DFT results

indium gallium oxide (amorphous, 1 In per 2 Ga), Ga atom (neighbours O at 1.83, 1.83 and 1.84 Å; H at 1.60 Å; nearest metal Ga at 3.10 Å; 1.6 Å from the defect) at an O vacancy holding one H (charge +1; as H on metal; the missing O was bonded to 1 In and 2 Ga; nearest metals Ga at 1.7 Å, In at 2.0 Å, Ga at 2.6 Å, Ga at 3.3 Å and In at 3.4 Å); r²SCAN ΔSCF (remark: not checked against measurements; a learned potential made the glass; without the cell's charged background, about 0.2 eV higher per unit of positive charge); core-level Ga 2p binding-energy shift (relative to its element's mean in the defect-free film): 0.07 eV
monoclinic ZrO$_2$, La substitutional on Zr, net magnetization 3 μB (q = +2), 2 μB (q = +1); DD-r²SCAN (remark: the same atoms are lower as another defect; the host also self-traps holes; such values missed their lab check); vertical photoionization energy (hole release from charge +2): 2.09 eV
In-Ga-Zn oxide (amorphous, 2:1:3 metal atomic ratio), O atom (bonded to 2 In and 2 Zn; 3.83 Å from the defect) at interstitial H (charge -1; as a hydroxyl; nearest metals Zn at 2.4 Å, Ga at 2.4 Å, Zn at 2.4 Å, Zn at 2.7 Å and Ga at 3.1 Å); LAK on r²SCAN geometries (remark: such values missed their lab check; a learned potential made the glass; it may ionize in a larger cell; metals trap two of the electrons, and in HSE06 such forms are almost never as stable as charge +1; the sign means little, as η is near 1); quadrupole coupling C_Q of ¹⁷O: 2.46 MHz
interstitial H near the Al$_2$O$_3$–InAs(001) interface (In-terminated InAs), 0.1 Å into the amorphous Al2O3 from interface 2, the lower cation-terminated (001) face of InAs against Al2O3, bonded to 1 O at charge +1, bonded to 1 O at charge -1; r²SCAN (remark: one site in one model; one charge is only metastable; includes a wider rearrangement of the stack; the H stays a proton, with its electrons on the stack's own atoms; an unsure charge correction; the same calculation in HSE06 missed its lab check); transition level above valence band of InAs (+1/-1): 0.40 eV
amorphous In-Ga-Zn oxide (In:Ga:Zn = 4:1:1), In atom (bonded to 5 O; to 6 O without the defect; 2.64 Å from the defect) at interstitial H (charge -1; as H on metal; nearest metals In at 1.8 Å, Zn at 2.0 Å, In at 2.6 Å, Ga at 3.0 Å and Ga at 3.2 Å); r²SCAN (remark: such values missed their lab check, which had only other elements; a learned potential made the glass; usually not the lowest form at this charge); quadrupole coupling C_Q of ¹¹⁵In: 332 MHz; field-gradient asymmetry η: 0.32
amorphous In-Zn oxide (In:Zn = 1:2), Zn atom (neighbours O at 2.03, 2.06, 2.11 and 2.28 Å; H at 1.65 Å; nearest metal Zn at 2.80 Å; 1.65 Å from the defect) at an O vacancy holding one H (charge -1; as H on metal; the missing O was bonded to 4 Zn; nearest metals Zn at 1.7 Å, Zn at 1.8 Å, Zn at 2.3 Å, Zn at 3.2 Å and Zn at 3.4 Å); LAK on r²SCAN geometries (remark: such values missed their lab check; a learned potential made the glass; it may ionize in a larger cell; metals trap two of the electrons, and in HSE06 such forms are almost never as stable as charge +1; includes a lasting rearrangement of the glass); quadrupole coupling C_Q of ⁶⁷Zn: -17.0 MHz; field-gradient asymmetry η: 0.44
ZrHfO$_4$ [Pc], Al substitutional on Zr adjacent to an interstitial H atom, polar orthorhombic phase, Hf and Zr in alternate (001) planes, charge -1, spin 1/2, about C1 symmetry, nucleus: O with 1 H at 0.98 Å, 1 Al at 1.94 Å, 1 Zr at 2.39 Å and 1 Hf at 2.40 Å, 2.39 Å from the atom with the most spin; PBEsol on HSE06 geometries (remark: this charge is never the stable one); isotropic ¹⁷O hyperfine coupling a: -22.6 MHz; axial ¹⁷O hyperfine coupling b (A∥ = a + 2b): -0.63 MHz; quadrupole coupling eQVzz/h of ¹⁷O: -4.51 MHz; net spin on the atom (in its Voronoi cell): 0.038 electrons
BAs [F-43m], cleavage on the (110) plane, cut between atomic planes 1.69 Å apart, with B and As outermost on both sides; r²SCAN; rigid separation energy (at a rigid opening of 1.4 Å): 3.915 J/m²; rigid separation energy (at a rigid opening of 1.9 Å): 4.551 J/m²; rigid separation energy (at a rigid opening of 2.6 Å): 4.855 J/m²; rigid separation energy (at a rigid opening of 3.6 Å): 4.955 J/m²; rigid separation energy (rigidly separated, far apart): 4.971 J/m²